[r²SCAN] LiSrHg2F8 [P-1]: states at the Fermi level per eV per atom of its element (Sr 4d) = 0.035, states at the Fermi level per eV per atom of its element (Hg 5d) = 0.88, states at the Fermi level per eV per atom of its element (F 2p) = 0.45